Computed values

## m-zirconium oxide, N incorporated on the O sublattice (N_O), O site type: 3 × Zr at mean 2.09 Å, spin polarization 1 μB at q = +4 and 0 μB at q = +3, metastable minimum used for q = +3
DD-r2SCAN results
remark: it has rearranged away from the named sites; one charge is never the lowest (negative U); such values missed their lab check
vertical PL energy, conduction band electron captured by the defect at q = +4: 1.97 eV
vertical optical ionization energy, electron to the conduction band, initial charge state +3: 5.59 eV

## diamond cubic Si [Fd-3m], Sb on Si's site next to Sb on Si's site, net spin 0 μB at charge +2 and 1 μB at charge +1
DD-r2SCAN results
remark: the pair isn't bound at some charges; depends on the cell's size; such values missed their lab check
vertical PL energy, conduction band electron captured by the defect at q = +2: 0.28 eV
vertical optical ionization energy, electron to the conduction band, initial charge state +1: 0.31 eV
Eem for hole capture at q = +1 (vertical, if radiative): 0.84 eV
vertical optical ionization energy, hole to the valence band, initial charge state +2: 0.87 eV

## 4H-carborundum, Cl incorporated on the C sublattice paired with vanadium incorporated on the Si sublattice, on the quasi-cubic site of C and the quasi-cubic site of Si, net spin 1 μB at charge +3 and 2 μB at charge +2
HISS results
remark: such values missed their lab check
vertical PL energy, conduction band electron captured by the defect at q = +3: 2.49 eV
vertical optical ionization energy, electron to the conduction band, initial charge state +2: 3.58 eV
Eem for hole capture at q = +2 (vertical, if radiative): 0.10 eV
vertical optical ionization energy, hole to the valence band, initial charge state +3: 1.19 eV

## rutile SnO2 [P42/mnm], Mg on Sn's site, net spin 3 μB at charge +1 and 2 μB at charge 0
HSE06 results
remark: the same atoms are lower as another defect; the spin is unsure; such energies were too low in their lab check
vertical PL energy, conduction band electron captured by the defect at q = +1: 1.38 eV
vertical optical ionization energy, hole to the valence band, initial charge state +1: 1.48 eV

## magnesium monoxide, Pd incorporated on the Mg sublattice (Pd_Mg), N↑ − N↓ equivalent to 0 μB at q = +2 and 1 μB at q = +1
r2SCAN results
remark: such energies were too low in their lab check
vertical PL energy, conduction band electron captured by the defect at q = +2: 3.18 eV
vertical optical ionization energy, hole to the valence band, initial charge state +2: 2.51 eV

## alpha-quartz silicon(IV) oxide [#154], Tc incorporated on the Si sublattice (Tc_Si), N↑ − N↓ equivalent to 1 μB at q = +2 and 2 μB at q = +1
HSE06 results
remark: such energies were too low in their lab check
vertical PL energy, conduction band electron captured by the defect at q = +2: 5.92 eV
vertical optical ionization energy, hole to the valence band, initial charge state +2: 1.90 eV

## wurtzite GaN [P63mc], P on N's site next to interstitial Ga, net spin 0 μB at charge +3 and 1 μB at charge +2, in a metastable form at charge +3
HSE06 results
remark: one charge is never the lowest (negative U); such energies were too low in their lab check
vertical PL energy, conduction band electron captured by the defect at q = +3: 0.64 eV
vertical optical ionization energy, electron to the conduction band, initial charge state +2: 2.21 eV
Eem for hole capture at q = +2 (vertical, if radiative): 1.00 eV
vertical optical ionization energy, hole to the valence band, initial charge state +3: 2.57 eV

## gallium monophosphide, H at an interstitial site (H_i), spin magnetic moments of 0 and 1 μB in charge states +1 and 0, respectively, metastable in charge state +1
r2SCAN results
remark: one charge is never the lowest (negative U); such energies were too low in their lab check
vertical PL energy, conduction band electron captured by the defect at q = +1: 0.63 eV
vertical optical ionization energy, electron to the conduction band, initial charge state 0: 1.33 eV
Eem for hole capture at q = 0 (vertical, if radiative): 0.52 eV
vertical optical ionization energy, hole to the valence band, initial charge state +1: 1.22 eV

## m-hafnium dioxide, hafnium–oxygen divacancy (V_Hf–V_O), oxygen site having 3 hafnium neighbours, mean distance 2.08 Å, excess of spin-up over spin-down worth 1 μB at charge +1 and 0 μB at charge 0
DD-r2SCAN results
remark: the host also self-traps holes; such values missed their lab check
Eem for hole capture at q = 0 (vertical, if radiative): 0.23 eV
vertical optical ionization energy, hole to the valence band, initial charge state +1: 3.53 eV

## rutile TiO2 [P42/mnm], Cr on Ti's site, net spin 1 μB at charge +1 and 2 μB at charge 0
DD-r2SCAN results
remark: a lower electronic state was found; depends on the cell's size; such values missed their lab check
vertical PL energy, conduction band electron captured by the defect at q = +1: 1.63 eV

## β-trisilicon tetranitride [#176], B incorporated on the Si sublattice paired with a Si-on-N antisite defect (B_Si–Si_N), N site type: 3 × Si at mean 1.73 Å, spin polarization 1 μB at q = -1 and 0 μB at q = -2, metastable minimum used for q = -2
HSE06 results
remark: one charge is never the lowest (negative U); the same atoms are lower as another defect; such energies were too low in their lab check
vertical PL energy, conduction band electron captured by the defect at q = -1: 0.09 eV
vertical optical ionization energy, electron to the conduction band, initial charge state -2: 1.53 eV
Eem for hole capture at q = -2 (vertical, if radiative): 4.24 eV
vertical optical ionization energy, hole to the valence band, initial charge state -1: 5.67 eV

## ordered Hf0.5Zr0.5O2 [#7], W incorporated on the Hf sublattice paired with H at an interstitial site (W_Hf–H_i), spin magnetic moments of 1 and 2 μB in charge states +2 and +1, respectively, metastable in charge state +1
DD-r2SCAN results
remark: the pair isn't bound at some charges; the host also self-traps holes; such values missed their lab check
Eem for hole capture at q = +1 (vertical, if radiative): 2.58 eV
vertical optical ionization energy, hole to the valence band, initial charge state +2: 4.52 eV

## beta-gallia, Re incorporated on the Ga sublattice (Re_Ga), Ga site type: 4 × O at mean 1.84 Å, spin polarization 0 μB at q = +4 and 1 μB at q = +3, metastable minimum used for q = +3
DD-r2SCAN results
remark: the host also self-traps holes; such values missed their lab check
Eem for hole capture at q = +3 (vertical, if radiative): 0.13 eV
vertical optical ionization energy, hole to the valence band, initial charge state +4: 3.20 eV

## diamond (carbon), Ir substitutional (Ir_C), N↑ − N↓ equivalent to 0 μB at q = +1 and 1 μB at q = 0
HSE06 results
remark: such energies were too low in their lab check
vertical PL energy, conduction band electron captured by the defect at q = +1: 1.88 eV
vertical optical ionization energy, electron to the conduction band, initial charge state 0: 2.49 eV
Eem for hole capture at q = 0 (vertical, if radiative): 2.80 eV
vertical optical ionization energy, hole to the valence band, initial charge state +1: 3.41 eV

## cubic indium sesquioxide, N incorporated on the O sublattice (N_O), N↑ − N↓ equivalent to 0 μB at q = +5 and 1 μB at q = +4
HSE06 results
remark: it has rearranged away from the named sites; an unsure charge correction; the same atoms are lower as another defect; such energies were too low in their lab check
vertical PL energy, conduction band electron captured by the defect at q = +5: 0.99 eV

## bixbyite yttrium(III) oxide, Y-site vacancy (V_Y), yttrium site having 6 oxygen neighbours, mean distance 2.28 Å, excess of spin-up over spin-down worth 1 μB at charge -2 and 0 μB at charge -3
r2SCAN results
remark: one charge is never the lowest (negative U); the host also self-traps holes; such energies were too low in their lab check
Eem for hole capture at q = -3 (vertical, if radiative): 0.45 eV
vertical optical ionization energy, hole to the valence band, initial charge state -2: 1.87 eV